Crystal & Symmetry & Case & measured & Functional & Remark & Result \\
\hline
V_O–N complex near the a-HfO2/a-In2O3 interface & - & depth in a-In2O3 = 1.3 Å, relative to interface 1 & - & HSE06 hybrid DFT & one site in one model; one charge is only metastable; the glass itself may hold the carrier; this method missed its lab check & Fermi level above the amorphous In2O3 VBM at which charge states 0 and -1 have equal formation energy 2.05 eV \\
fluorinated monoclinic-phase ZrO2(001), 7.5 bridging F per nm², after adsorbing 5.6 HF per nm² & - & surface unit cell of 1.07 nm² & - & r2SCAN+rVV10 & a rebuilt layer, which a real surface needn't reach & valence band edge of the top half of the slab, referenced to the vacuum level -8.22 eV; LUMO energy of the top half of the slab with respect to the vacuum level -3.80 eV \\
Si:Bi (Fd-3m, [Bi] = 9.2×10²⁰ cm⁻³, 1.85% of Si sites) & - & periodic dopants in the neutral charge state, lattice vectors of the r2SCAN-relaxed undoped host, spin-orbit effects omitted & - & LAK on r2SCAN geometries & not checked against measurements & electron–dopant coupling strength (RMS matrix element × cell volume, Δk = 1.09 Å⁻¹, 0.14 eV from the CB edge) 53 eV Å³ \\
monoclinic gallium sesquioxide & - & V_O-F_O, in the lowest-energy configuration along its migration path & - & DFT (PBEsol) & a rival form or path lies close; not checked against measurements & lowest eigenvalue of the elastic dipole tensor in charge state +1, with the Fermi level at the VBM (positive for lattice expansion) -8.7 eV; middle of the three eigenvalues of the elastic dipole P, charge state q = +1, Fermi level pinned at the VBM, P > 0 for expansion -1.1 eV; largest elastic dipole eigenvalue at charge +1, Fermi energy at the valence-band maximum (positive if the lattice expands) 1.5 eV \\
gas-phase reaction [ZrPh4]2 → 2 ZrPh4 & - & - & - & a collision-limit estimate on ωB97M(2)//PBE0-D3(BJ) & not checked against measurements & upper bound on log10(k∞/s⁻¹) at 200 °C 10.2; upper bound on log10(k∞/s⁻¹) at 300 °C 12.4 \\
reaction Rh(acac)(cod)(g) → Rh(s) + CH2CO(g) + 5 C2H2(g) + CO(g) + 7/2 H2(g) & - & acac: acetylacetonate, cod: 1,5-cyclooctadiene & - & optB88-vdW//rev-vdW-DF2 & this method missed its lab check, putting depositions too far uphill & ΔE_rxn (electronic) 15.23 eV; Gibbs free energy of reaction at 200 °C and 1 bar partial pressure of each gas 6.66 eV; Gibbs free energy of reaction at 300 °C and 1 bar partial pressure of each gas 5.16 eV; Gibbs free energy of reaction at 400 °C and 1 bar partial pressure of each gas 3.66 eV \\
Si0.5Ge0.5(100)-(2×1), with one F on each dimer atom & - & etch step (*Ge)SiF3 + F(g) → *Ge• + SiF4(g) (F• breaking the last Si-Ge back bond, from the Si side; once the site has reacted with 2 F2), at a site where one Si atom starts bonded to F at 1.56, F at 1.59, F at 1.59, Ge at 2.36 Å, 1.22 nm² cell & - & r2SCAN+rVV10 & one random arrangement of the alloy & change in zero-point energy from the separated reactants to the separated products 0.05 eV \\
Ru–ring bond cleavage on Al-terminated RuAl(100) (Ru(cyclo[CH2CHCHCHCHCH])* → Ru* + cyclo[CH2CHCHCHCHCH]*) & - & - & - & r2SCAN+rVV10//rev-vdW-DF2 & the same calculation in rev-vdW-DF2 missed its lab check; DFT didn't follow the whole path & forward activation barrier from the adsorbed reactant 2.57 eV \\
amorphous indium gallium zinc oxide with an atomic ratio of In:Ga:Zn = 1:1:2 & - & Zn atom (bonded to 4 O at 1.94 to 2.02 Å) (the higher in coupling of 2 such), melt-quench model no. 1, without defects & - & r2SCAN with semicore states & such values missed their lab check; a learned potential made the glass & ⁶⁷Zn quadrupole coupling constant (C_Q) 22.3 MHz \\
ZB gallium monoarsenide & - & Ni_Ga, overall spin moment 3 μB when the defect charge is 0, 2 μB when it is -1 & GaAs (F-43m): defect level above the valence band = 0.22 eV (for Ni, acceptor (-/0), substitutional on cation site), defect level above the valence band = 0.35 eV (for Ni, acceptor) & r2SCAN meta-GGA & this method missed its lab check & E(-1/0) - E_VBM 0.25 eV; E_CBM - E(-1/0) 0.70 eV \\
amorphous form of InGaZnO4 & - & Ga atom (neighbours O at 1.87, 1.88, 1.90 and 1.95 Å; nearest metal In at 3.01 Å; 2.47 Å from the defect) at interstitial H (charge +1; as a hydroxyl; nearest metals Ga at 2.5 Å, In at 2.6 Å, In at 2.8 Å, Zn at 2.8 Å and Ga at 2.8 Å) & - & LAK on r2SCAN geometries & such values missed their lab check; a learned potential made the glass & C_Q (e²qQ/h) of ⁷¹Ga -24.3 MHz; asymmetry ηQ of the quadrupole coupling tensor 0.60 \\
α-trisilicon tetranitride & P31c & Li_Si, 6c site, 4 N neighbors, mean distance 1.74 Å, chemical potentials giving the lowest formation energy: Δμ(Li) = -1.62 eV, Δμ(Si) = -1.6 eV (elemental references) & - & r2SCAN with HSE06 band edges & not checked against measurements & E_f(q = +3, EF = E_VBM) 6.47 eV; E_f(q = +2, EF = E_VBM) 6.56 eV; E_f(q = 0, EF = E_VBM) 6.95 eV; E_f(q = -1, EF = E_VBM) 8.10 eV \\
a-HfO2 with an OH site density of 6.7 sites/nm² & - & (cyclopentadienyl)tris(dimethylamido)hafnium adsorbed on a full inhibitor layer of benzenethiol (bound by PhSH + OH* → C6H5S* + H2O; 4.2 per nm²), 1.19 nm² surface unit cell & - & transition-state theory on HSE06-D3(BJ)//r2SCAN+rVV10 & not checked against measurements; one patch of a glass that a learned potential made; with estimated vibrations & molecular desorption activation energy from the local Arrhenius slope at 250 °C 0.77 eV; base-10 logarithm of the rate constant for desorption of the intact molecule in s⁻¹ at 150 °C 9.9; base-10 logarithm of the rate constant for desorption of the intact molecule in s⁻¹ at 250 °C 11.7; base-10 logarithm of the rate constant for desorption of the intact molecule in s⁻¹ at 350 °C 12.8 \\
Al_In-H complex near the a-HfO2/a-In3GaZn2O8 interface & - & depth in a-In3GaZn2O8 = 1.5 Å, relative to interface 1 & - & TASK & one site in one model; a metastable level in HSE06; the glass itself may hold the carrier; the same calculation in HSE06 missed its lab check & Fermi level above the amorphous In3GaZn2O8 VBM at which charge states 0 and -1 have equal formation energy 0.15 eV \\
gas-phase dissociation Ga(SMe)3 → Ga(SMe)2 + SMe & - & - & - & PBE0-D3(BJ)//ωB97X-D3(BJ) & not checked against measurements & bond strength (BDE, 0 K) 3.27 eV \\
gas-phase dissociative electron attachment e⁻ + HfCpBr → HfCp⁻ + Br & - & - & - & ωB97M-V//ωB97X-D3(BJ) & not checked against measurements; a ground state's spin is unsure; spin-contaminated & thermochemical threshold at 0 K 4.52 eV \\
bare Co(0001) surface & - & band of the skeletal bend at S bonded to C and three Co (mixed with the Co-S stretch of S bonded to C and three Co; skeletal bend at Co bonded to 9 Co and S; one mode per cell) at the reacting site after the step EtSH → SEt* + H* (EtSH dissociates at a bond to H), 0.8 nm² supercell & - & DFT (PBEsol) & not checked against measurements; the product may have lower forms & per-cell infrared absorption intensity for light polarized normal to the surface 0.1 km/mol \\
gas-phase dissociative ionization e⁻ + GaH(OtBu) → Ga(OtBu) + H⁺ + 2 e⁻ & - & - & - & r2SCAN-D4//ωB97X-D3(BJ) & not checked against measurements & thermochemical threshold at 0 K 14.82 eV \\
a-SiO2 terminated by OH at an areal density of 4.1 nm⁻² & - & band of the bend of SiH bonded to Cl and two O (2 modes per cell) at the reacting site after the step O-SiHCl2* + H2O → O-SiHCl(OH)* + HCl (earlier: SiHCl3 binds at O-H and loses Cl as HCl), 1.5 nm² supercell & - & rev-vdW-DF2 & such values missed their lab check in r2SCAN+rVV10; one small patch, and a learned potential made the glass; the product may have lower forms & harmonic vibrational frequency (intensity-weighted average) 802 1/cm \\
gas-phase ion-pair formation e⁻ + MnMe → Mn⁺ + CH3⁻ + e⁻ & - & - & - & B2GP-PLYP-D3(BJ)//ωB97X-D3(BJ) & not checked against measurements; a ground state's spin is unsure & thermochemical threshold at 0 K 8.63 eV \\
ring-C6 adsorbed on Si-terminated MnP-type RhSi(011) (axes b < a < c) & - & ring-C6: a ring of bare carbon atoms & - & rev-vdW-DF2 & - & minimum bond length from adsorbed-species carbon to surface rhodium 2.05 angstrom; minimum bond length from adsorbed-species carbon to surface silicon 1.86 angstrom; longest C-C bond length in the adsorbate 1.47 angstrom \\
amorphous Ta2O5 & - & one H2O molecule, at one cell's lowest site, centred 2.08 Å from the nearest atom of the undisturbed glass, closest contact H to O 1.52 Å & - & rev-vdW-DF2 on r2SCAN+rVV10 geometries & not checked against measurements; a learned potential made the glass; for the intact gas, which may also react with the glass & E(host + dissolved gas) − E(host) − E(free gas) -1.05 eV \\
cubic yttrium sesquioxide & Ia-3 & Zr_Y, substitutional 8a site bonded to 6 O, mean bond length at the site 2.28 Å, atoms exchanged with the pure elemental phases & - & rev-vdW-DF2 with HSE06 band edges & not checked against measurements & E_form (EF at midgap) -0.16 eV; q minimizing the formation energy E_f(q) at EF = Eg/2 above the VBM 1 e \\
gaseous InMe2I⁺ & - & doublet, cation of: iododimethylindium & - & ωB97X-D3(BJ) & - & energy of zero-point vibrations 1.980 eV \\
α-PbO2-type TiO2 with 2 W for Ti and 1 Ti vacancy in 8 formula units & - & lowest-energy configuration found, zero stress & - & HSE06 on r2SCAN+rVV10 geometries & the same calculation in r2SCAN+rVV10 missed its lab check; these methods wrongly put other TiO2 phases below rutile; the α-PbO2-type cell's phonons weren't tested & energy with the rutile phase taken as zero 45.8 meV per formula unit \\
amorphous In-Zn oxide (In:Zn = 2:1) & - & O atom (neighbours In at 2.09 Å (which has 4 O), In at 2.18 Å (5 O), In at 2.21 Å (6 O), In at 2.26 Å (5 O); 2.44 Å from the defect) at an O vacancy holding one H (charge +1; as H on metal; the missing O was bonded to 4 In; nearest metals In at 2.1 Å, In at 2.2 Å, In at 2.6 Å, In at 3.0 Å and In at 3.5 Å) & - & HSE06 on r2SCAN geometries & such values missed their lab check; a learned potential made the glass & ¹⁷O C_Q -2.12 MHz; asymmetry ηQ of the quadrupole coupling tensor 0.81 \\
Si-N bond breaking by F⁻(aq) in SiCN modeled as a Si(OH)3-NHCH3 cluster & - & extra explicit waters: 3, etchant: 1 M, mechanism: associative, path: alternative to the lowest found & - & ωB97M-V/SMD//B3LYP-D4 & this method missed its lab check; ωB97M-V's Si-N barriers are far below those from measured etch rates & Gibbs free energy barrier at 25 °C (largest rise from the reactants or any preceding minimum) 52.3 kJ mol⁻¹ \\
Ru(CO)3(PF3)(g) dissociating to Ru(CO)2(PF3)(g) and CO(g) & - & - & - & r2SCAN-D4//ωB97X-D3(BJ) & not checked against measurements & bond strength (BDE, 0 K) 1.94 eV \\
Pca2₁ Hf0.5Zr0.5O2 with 9.38% Pb on cation sites, compensated by vacancies on 4.69% of O sites & - & cell relaxed to zero stress, single Zr15Hf14Pb3O61 SQS, lowest-energy polarization inversion path found with no imposed uniformity, 32 f.u. & - & HSE06 on r2SCAN+rVV10 geometries & - & calculated bandgap (at the transition state) 3.94 eV \\
surface decomposition of SiBr2Cl* to SiBr2* + Cl* on the Si termination of tetragonal-phase WSi2(112) & - & - & - & RPBE//rev-vdW-DF2 & not checked against measurements & ΔE_rxn (species adsorbed separately) -0.26 eV \\
gaseous toluene & - & - & - & CCSD(T)//ωB97X-D3(BJ) & - & vertical ionization potential 9.01 eV; AIE 8.81 eV \\
decomposition of chemisorbed or physisorbed CH3N(CH2)CHCHNCH3 to surface-bound CH3N(CH)CHCHNCH3 and H on Co/Si-terminated CoSi(100) & - & - & - & harmonic transition-state theory on optB88-vdW//rev-vdW-DF2 & the same calculation in rev-vdW-DF2 missed its lab check on barriers & log10 k_fwd (s⁻¹) at 200 °C 8.2; log10 k_fwd (s⁻¹) at 300 °C 9.2; log10 k_fwd (s⁻¹) at 400 °C 9.9; log10 of the reverse rate constant in s⁻¹ at 300 °C, per site at unit coverages 9.1 \\